DFT results

LDA gives a (110) film of Cs2RbScF6 (about 13 Å thick (on the ordered crystal's own axes), with Br for the outermost F) an EA of 3.01 eV.